Relaxed structures from a DFT study of interstitial Ni at the P core of the perfect 60° dislocation in GaP (F-43m)

They can include metastable forms and reference structures, such as a clean host or a free molecule. Learned potentials proposed many of the starting structures, and made any amorphous part.

The defect in the dipole's cell (Ga288NiP288, charge +2, net moment 1.2 μB), relaxed in r2SCAN:
577
Lattice="18.2202 -18.9769 -0.8794 21.7806 18.9769 0.4988 0 0 15.4207" pbc="T T T"
P 23.851 -0.413 -0.221
P 22.12 -3.561 0.004
Ga 17.625 -2.761 -0.012
Ga 24.339 -2.756 0.009
P 20.066 -6.718 0.146
Ga 22.285 -5.931 0.127
P 15.47 -3.599 0.073
P 10.686 -0.709 0.051
P 19.847 -16.206 0.189
Ga 15.5 -15.416 0.243
Ga 22.132 -15.406 0.188
P 22.294 -13.035 0.218
Ga 24.566 -12.272 0.237
Ga 17.863 -12.247 0.244
P 17.904 -9.884 0.246
P 24.619 -9.877 0.216
Ga 20.121 -9.085 0.204
P 26.878 -6.648 0.193
Ga 15.637 -5.952 0.205
P 29.165 -3.294 0.178
P 15.649 -13.057 0.302
Ga 26.874 -9.071 0.256
Ga 29.131 -5.757 0.257
Ga 13.524 -9.122 0.359
P 13.469 -6.79 0.363
Ga 11.173 -3.028 0.369
P 11.326 -9.895 0.483
Ga 31.619 -2.635 0.47
Ga 9.094 -6.162 0.579
P 38.887 -0.416 0.634
P 6.871 -6.796 0.688
P 9.069 -3.873 0.7
P 32.247 -0.312 0.707
Ga 34.557 0.425 0.665
Ga 4.959 -2.754 0.832
P 35.059 2.76 0.804
Ga 33.118 6.768 0.922
P 5.447 -0.421 1.005
Ga 7.734 0.333 1.029
Ga 1.164 0.427 1.009
Ga 30.905 3.812 0.963
P 30.894 6.107 1.022
P 8.463 2.632 1.102
P 28.747 3.007 1.118
Ga 28.661 9.868 1.12
P 10.875 5.777 1.221
Ga 26.495 6.804 1.197
P 13.13 9.087 1.237
P 26.455 9.127 1.215
Ga 10.905 3.328 1.251
P 24.334 5.949 1.309
Ga 13.125 6.665 1.29
P 19.871 9.082 1.332
Ga 15.387 9.88 1.307
Ga 22.086 9.886 1.306
P 22.139 12.248 1.334
P 15.448 12.271 1.311
Ga 24.352 13.065 1.293
P 15.627 2.735 1.421
Ga 17.846 3.55 1.446
Ga 24.465 3.6 1.368
P 17.695 5.919 1.364
Ga 19.913 6.716 1.359
Ga 17.718 13.037 1.352
P 17.913 15.407 1.412
P 24.517 15.423 1.37
Ga 20.197 16.217 1.418
P 13.853 -0.495 1.525
P 22.315 2.753 1.457
Ga 16.028 0.381 1.597
P 20.529 -0.419 1.682
P 27.161 -0.338 1.706
Ga 22.7 0.407 1.667
P 18.758 -3.567 1.937
Ga 20.949 -2.766 1.902
P 25.573 -3.511 1.979
Ga 14.355 -2.804 1.98
Ga 27.829 -2.655 2.034
Ga 29.07 0.874 1.967
Ga 18.781 -15.402 2.125
Ga 21.189 -12.241 2.145
P 21.241 -9.87 2.134
Ga 23.481 -9.086 2.133
P 16.745 -6.737 2.132
P 23.446 -6.704 2.071
Ga 18.938 -5.929 2.065
Ga 25.684 -5.895 2.097
P 16.536 -16.229 2.159
P 18.949 -13.038 2.165
Ga 14.596 -12.24 2.243
P 27.995 -9.913 2.203
Ga 16.809 -9.092 2.178
P 30.264 -6.614 2.214
Ni 10.737 -1.021 2.193
P 14.613 -9.899 2.273
Ga 12.37 -6.05 2.31
P 12.259 -3.714 2.307
Ga 10.224 -9.161 2.432
Ga 32.553 -5.884 2.354
P 32.711 -3.496 2.405
P 10.195 -6.852 2.49
Ga 35.058 -2.751 2.465
Ga 5.827 -5.987 2.638
P 35.57 -0.415 2.582
Ga 37.855 0.405 2.57
P 5.897 -3.651 2.736
Ga 8.099 -3.004 2.664
Ga 31.361 0.69 2.677
Ga 34.098 3.644 2.749
P 34.173 5.973 2.83
P 8.673 -0.733 2.898
P 2.2 -0.395 2.932
P 31.896 2.963 2.862
Ga 4.487 0.421 2.965
P 5.003 2.756 2.994
Ga 7.351 3.485 3.028
Ga 29.802 6.835 2.972
P 29.77 9.144 3.028
Ga 27.65 3.764 3.067
P 7.461 5.878 3.052
P 27.606 6.074 3.108
Ga 9.745 6.634 3.127
Ga 12.006 9.929 3.145
P 12.191 2.638 3.22
P 14.309 5.902 3.239
Ga 23.228 6.737 3.24
P 16.519 9.087 3.243
P 23.179 9.091 3.227
Ga 25.371 9.905 3.158
P 25.399 12.245 3.205
P 25.572 2.805 3.302
Ga 14.429 3.52 3.312
P 21.037 5.923 3.291
Ga 16.548 6.707 3.279
Ga 18.759 9.873 3.259
P 18.822 12.244 3.277
Ga 21.061 13.046 3.271
P 21.256 15.41 3.336
Ga 23.5 16.242 3.317
Ga 12.714 0.302 3.407
P 19.004 2.752 3.398
Ga 21.193 3.563 3.371
P 17.196 -0.42 3.573
P 23.851 -0.412 3.634
Ga 19.376 0.399 3.571
Ga 25.984 0.48 3.588
Ga 17.624 -2.761 3.842
P 15.469 -3.601 3.925
P 22.12 -3.561 3.859
Ga 24.339 -2.756 3.864
P 19.849 -16.206 4.045
Ga 22.135 -15.405 4.044
P 20.066 -6.717 4.001
P 26.878 -6.648 4.048
Ga 22.285 -5.93 3.982
P 29.164 -3.293 4.033
Ga 15.5 -15.416 4.098
P 22.295 -13.034 4.073
Ga 24.567 -12.273 4.093
Ga 17.863 -12.246 4.099
P 17.904 -9.883 4.102
P 24.619 -9.877 4.071
Ga 20.121 -9.085 4.059
Ga 26.874 -9.071 4.112
Ga 15.638 -5.952 4.058
Ga 29.131 -5.757 4.112
P 15.649 -13.056 4.158
Ga 13.525 -9.125 4.214
P 13.472 -6.794 4.22
P 11.327 -9.895 4.337
Ga 11.177 -2.932 4.263
Ga 31.619 -2.634 4.325
P 10.727 -0.589 4.297
Ga 9.102 -6.124 4.444
P 6.88 -6.779 4.545
P 38.89 -0.416 4.489
Ga 34.557 0.426 4.52
P 9.081 -3.827 4.564
P 32.247 -0.312 4.562
Ga 4.979 -2.747 4.694
P 35.059 2.76 4.659
Ga 30.905 3.812 4.818
Ga 33.118 6.769 4.777
P 5.558 -0.432 4.868
Ga 7.93 0.306 4.889
Ga 1.167 0.426 4.864
P 30.893 6.108 4.877
P 8.501 2.641 4.954
P 28.747 3.007 4.973
Ga 28.666 9.881 4.977
Ga 10.92 3.346 5.103
P 10.882 5.788 5.075
Ga 13.129 6.67 5.145
Ga 26.498 6.809 5.053
P 13.132 9.091 5.093
P 26.46 9.134 5.07
Ga 24.357 13.067 5.15
Ga 24.466 3.602 5.224
P 17.697 5.922 5.22
P 24.337 5.952 5.164
Ga 19.915 6.718 5.215
P 19.873 9.084 5.187
Ga 15.388 9.882 5.162
Ga 22.088 9.888 5.162
P 15.449 12.273 5.166
P 22.143 12.251 5.19
Ga 17.72 13.038 5.207
P 24.532 15.426 5.228
P 15.633 2.739 5.278
P 22.316 2.754 5.313
Ga 17.849 3.554 5.303
P 17.915 15.408 5.267
Ga 20.199 16.217 5.273
P 13.907 -0.494 5.403
P 20.528 -0.417 5.539
Ga 16.056 0.39 5.471
Ga 22.7 0.408 5.522
P 27.161 -0.338 5.561
P 18.756 -3.566 5.792
P 25.573 -3.51 5.835
Ga 14.361 -2.807 5.838
Ga 20.948 -2.765 5.758
Ga 29.07 0.874 5.822
P 23.446 -6.704 5.926
Ga 18.937 -5.929 5.921
Ga 27.829 -2.655 5.889
P 16.536 -16.228 6.014
Ga 18.781 -15.401 5.978
P 18.949 -13.037 6.02
Ga 21.189 -12.241 6
P 21.241 -9.869 5.989
Ga 16.808 -9.091 6.033
Ga 23.482 -9.086 5.988
P 16.744 -6.736 5.987
Ga 25.684 -5.895 5.952
Ga 14.596 -12.24 6.098
P 14.613 -9.899 6.129
P 27.995 -9.912 6.058
P 30.264 -6.613 6.07
Ga 12.371 -6.037 6.159
Ga 32.553 -5.883 6.209
P 12.267 -3.711 6.157
Ga 10.225 -9.157 6.285
P 10.199 -6.849 6.343
P 32.711 -3.496 6.26
Ga 35.057 -2.75 6.319
P 35.57 -0.414 6.436
Ga 37.855 0.405 6.424
Ga 5.838 -5.969 6.497
Ga 8.129 -2.968 6.541
Ga 31.36 0.69 6.531
P 5.923 -3.631 6.601
Ga 34.097 3.645 6.604
P 31.896 2.964 6.716
P 34.173 5.973 6.685
P 2.22 -0.396 6.776
Ga 4.518 0.412 6.796
P 5.011 2.753 6.844
Ga 29.803 6.837 6.827
P 8.752 -0.703 6.874
Ga 7.36 3.477 6.881
Ga 27.651 3.765 6.922
P 7.464 5.873 6.903
P 29.771 9.147 6.883
P 27.607 6.075 6.964
Ga 9.747 6.635 6.981
Ga 12.006 9.929 7
Ga 25.376 9.912 7.013
P 12.176 2.625 7.067
P 14.305 5.895 7.094
P 21.039 5.926 7.147
Ga 16.544 6.704 7.135
Ga 23.23 6.74 7.096
P 16.518 9.085 7.098
P 23.183 9.095 7.082
Ga 18.758 9.872 7.115
P 18.822 12.243 7.132
P 25.409 12.254 7.062
Ga 21.062 13.046 7.126
Ga 12.633 0.264 7.207
P 25.572 2.806 7.157
Ga 14.416 3.508 7.165
Ga 21.194 3.565 7.227
P 21.259 15.41 7.19
Ga 23.505 16.243 7.169
P 19.006 2.754 7.254
P 17.207 -0.418 7.441
Ga 19.383 0.402 7.434
Ga 25.984 0.481 7.443
P 23.851 -0.412 7.489
P 22.119 -3.56 7.714
Ga 17.625 -2.761 7.7
Ga 24.338 -2.755 7.719
Ga 22.285 -5.93 7.837
P 15.47 -3.6 7.786
P 19.851 -16.206 7.896
Ga 22.138 -15.408 7.893
P 22.296 -13.036 7.925
Ga 24.568 -12.275 7.944
P 24.62 -9.878 7.924
Ga 20.121 -9.084 7.914
P 20.065 -6.717 7.856
P 26.878 -6.647 7.903
Ga 15.637 -5.951 7.915
P 29.164 -3.293 7.888
Ga 15.499 -15.415 7.952
P 15.649 -13.056 8.013
Ga 17.863 -12.245 7.953
P 17.904 -9.882 7.957
Ga 26.874 -9.07 7.966
Ga 29.131 -5.757 7.967
P 10.663 -0.661 7.974
Ga 13.524 -9.12 8.068
P 13.47 -6.789 8.072
Ga 11.182 -2.927 8.099
P 11.327 -9.893 8.191
Ga 31.618 -2.634 8.18
Ga 9.102 -6.133 8.298
P 38.895 -0.416 8.339
P 6.88 -6.783 8.401
P 9.094 -3.843 8.422
P 32.245 -0.312 8.416
Ga 34.555 0.426 8.373
P 35.058 2.76 8.513
Ga 4.975 -2.746 8.553
Ga 33.118 6.77 8.631
P 5.519 -0.426 8.74
Ga 1.176 0.425 8.707
Ga 30.905 3.812 8.673
P 30.894 6.108 8.732
Ga 7.857 0.32 8.772
P 8.486 2.641 8.819
P 28.747 3.007 8.829
Ga 28.665 9.879 8.832
P 10.879 5.782 8.929
Ga 26.497 6.808 8.908
P 13.131 9.089 8.947
P 26.459 9.133 8.926
Ga 10.909 3.334 8.951
P 24.336 5.952 9.02
Ga 13.125 6.666 8.998
P 19.873 9.083 9.042
Ga 15.387 9.88 9.017
Ga 22.088 9.888 9.017
P 15.449 12.272 9.021
P 22.143 12.25 9.045
Ga 24.357 13.068 9.005
P 15.625 2.735 9.131
Ga 24.466 3.602 9.079
P 17.695 5.92 9.075
Ga 19.913 6.717 9.07
Ga 17.719 13.038 9.061
P 17.915 15.408 9.121
P 24.53 15.426 9.084
Ga 20.199 16.217 9.126
P 13.864 -0.501 9.23
P 22.317 2.754 9.169
Ga 17.842 3.551 9.157
Ga 16.018 0.382 9.315
P 20.533 -0.417 9.397
P 27.161 -0.338 9.416
Ga 22.703 0.408 9.379
P 18.757 -3.567 9.649
Ga 20.949 -2.766 9.614
P 25.573 -3.51 9.69
Ga 14.347 -2.803 9.692
Ga 27.829 -2.655 9.744
Ga 29.071 0.874 9.677
Ga 18.781 -15.401 9.83
P 21.24 -9.869 9.843
Ga 23.482 -9.086 9.841
P 16.744 -6.736 9.844
P 23.446 -6.704 9.78
Ga 18.937 -5.929 9.776
Ga 25.684 -5.895 9.807
P 16.537 -16.229 9.867
P 18.949 -13.037 9.874
Ga 21.189 -12.241 9.852
P 27.995 -9.913 9.913
Ga 16.808 -9.091 9.889
P 30.264 -6.614 9.925
Ga 14.596 -12.239 9.953
P 14.613 -9.898 9.982
Ga 12.37 -6.035 10.014
P 12.256 -3.714 10.001
Ga 10.225 -9.16 10.14
Ga 32.553 -5.884 10.063
P 32.711 -3.496 10.114
P 10.199 -6.854 10.199
Ga 35.057 -2.751 10.173
P 35.57 -0.414 10.289
Ga 37.855 0.405 10.273
Ga 5.838 -5.969 10.351
Ga 8.136 -2.968 10.386
Ga 31.361 0.69 10.387
P 5.927 -3.63 10.454
Ga 34.098 3.644 10.459
P 34.173 5.973 10.539
P 2.199 -0.394 10.636
P 31.897 2.963 10.571
P 8.761 -0.702 10.72
Ga 4.484 0.421 10.657
P 5.003 2.757 10.701
Ga 7.352 3.486 10.737
Ga 29.803 6.836 10.682
P 29.771 9.145 10.738
Ga 27.651 3.764 10.777
P 7.461 5.879 10.761
P 27.607 6.074 10.819
Ga 9.745 6.634 10.834
P 12.17 2.623 10.918
P 14.303 5.893 10.948
P 23.183 9.095 10.937
Ga 12.006 9.928 10.854
Ga 25.375 9.912 10.868
P 25.409 12.254 10.917
Ga 12.614 0.262 11.041
P 25.573 2.805 11.013
Ga 14.411 3.507 11.018
P 21.038 5.925 11.002
Ga 16.543 6.702 10.989
Ga 23.229 6.74 10.951
P 16.517 9.083 10.953
Ga 18.757 9.871 10.97
P 18.821 12.242 10.986
Ga 21.06 13.045 10.981
P 21.255 15.409 11.045
Ga 23.499 16.243 11.023
P 19.003 2.753 11.108
Ga 21.192 3.565 11.081
P 17.197 -0.42 11.283
P 23.853 -0.412 11.346
Ga 19.375 0.401 11.284
Ga 25.985 0.48 11.299
P 15.466 -3.598 11.638
P 22.12 -3.561 11.57
Ga 17.621 -2.761 11.554
Ga 24.339 -2.756 11.575
Ga 22.13 -15.402 11.748
P 20.066 -6.718 11.712
Ga 22.285 -5.931 11.693
P 29.165 -3.294 11.743
P 19.845 -16.205 11.752
Ga 15.5 -15.416 11.807
P 22.293 -13.032 11.781
Ga 24.565 -12.27 11.8
Ga 17.864 -12.246 11.809
P 17.904 -9.884 11.812
P 24.619 -9.875 11.78
Ga 20.121 -9.086 11.769
Ga 26.874 -9.071 11.822
P 26.878 -6.648 11.759
Ga 15.636 -5.949 11.77
Ga 29.131 -5.757 11.822
P 10.66 -0.662 11.842
P 15.649 -13.056 11.868
Ga 13.525 -9.124 11.923
P 13.47 -6.793 11.924
Ga 11.18 -2.93 11.942
P 11.328 -9.898 12.045
Ga 31.62 -2.634 12.035
Ga 9.101 -6.137 12.151
P 38.881 -0.416 12.194
Ga 34.559 0.426 12.229
P 6.879 -6.785 12.255
P 9.093 -3.845 12.272
P 32.248 -0.312 12.271
Ga 4.968 -2.747 12.4
P 35.059 2.76 12.368
Ga 30.905 3.811 12.528
Ga 33.119 6.766 12.486
P 5.499 -0.424 12.59
Ga 7.834 0.316 12.596
Ga 1.153 0.429 12.562
P 30.894 6.106 12.587
P 8.476 2.637 12.673
P 28.748 3.006 12.683
Ga 28.664 9.877 12.686
Ga 10.899 3.332 12.796
P 10.876 5.78 12.784
Ga 26.497 6.807 12.763
P 13.13 9.087 12.802
P 26.458 9.132 12.78
Ga 24.465 3.601 12.934
P 17.694 5.919 12.929
P 24.336 5.951 12.874
Ga 13.124 6.665 12.852
Ga 19.912 6.716 12.924
P 19.872 9.082 12.897
Ga 15.386 9.879 12.872
Ga 22.087 9.887 12.871
P 22.141 12.25 12.899
P 15.447 12.271 12.876
Ga 17.718 13.037 12.916
Ga 24.355 13.066 12.858
P 24.525 15.424 12.937
P 15.625 2.736 12.984
P 22.316 2.753 13.023
Ga 17.842 3.551 13.011
P 17.911 15.407 12.976
Ga 20.194 16.216 12.98
P 13.871 -0.5 13.072
P 20.528 -0.418 13.249
Ga 16.026 0.382 13.162
Ga 22.699 0.407 13.233
P 27.162 -0.338 13.271
P 18.756 -3.568 13.502
P 25.573 -3.511 13.545
Ga 20.948 -2.766 13.468
Ga 29.072 0.873 13.532
P 23.446 -6.704 13.636
Ga 18.937 -5.929 13.631
Ga 14.357 -2.798 13.551
Ga 27.829 -2.655 13.599
P 16.536 -16.229 13.724
Ga 18.78 -15.402 13.688
P 18.949 -13.038 13.73
Ga 21.189 -12.241 13.71
P 21.24 -9.87 13.7
Ga 16.808 -9.091 13.744
Ga 23.481 -9.086 13.698
P 16.743 -6.736 13.698
Ga 25.684 -5.895 13.662
Ga 14.596 -12.24 13.808
P 14.613 -9.898 13.839
P 27.995 -9.915 13.769
P 30.264 -6.615 13.78
P 12.266 -3.723 13.84
Ga 12.371 -6.049 13.867
Ga 32.553 -5.884 13.919
Ga 10.225 -9.169 13.993
P 10.199 -6.863 14.049
P 32.711 -3.496 13.97
Ga 35.057 -2.751 14.03
P 35.57 -0.415 14.147
Ga 37.855 0.405 14.135
Ga 5.833 -5.976 14.204
Ga 8.123 -2.991 14.232
Ga 31.362 0.69 14.241
P 5.914 -3.635 14.305
Ga 34.098 3.644 14.315
P 31.897 2.963 14.427
P 34.173 5.973 14.396
P 2.177 -0.394 14.485
Ga 4.45 0.429 14.495
Ga 29.802 6.833 14.536
P 8.678 -0.697 14.573
P 4.995 2.759 14.554
Ga 7.345 3.489 14.589
Ga 27.65 3.762 14.632
P 7.458 5.88 14.615
P 29.77 9.141 14.592
P 27.606 6.073 14.673
Ga 9.744 6.631 14.69
Ga 12.005 9.927 14.71
Ga 25.373 9.91 14.723
P 12.171 2.644 14.777
P 14.304 5.898 14.804
Ga 16.545 6.704 14.844
Ga 23.228 6.739 14.805
P 16.517 9.084 14.808
P 23.181 9.093 14.792
Ga 18.757 9.871 14.825
P 18.819 12.242 14.841
P 25.404 12.251 14.771
Ga 21.058 13.044 14.836
Ga 12.698 0.321 14.898
P 25.572 2.804 14.867
Ga 14.424 3.516 14.875
Ga 21.192 3.564 14.936
P 21.037 5.924 14.856
P 21.251 15.408 14.9
Ga 23.493 16.241 14.876
P 19.004 2.752 14.961
P 17.196 -0.421 15.136
Ga 19.375 0.4 15.139
Ga 25.984 0.48 15.153
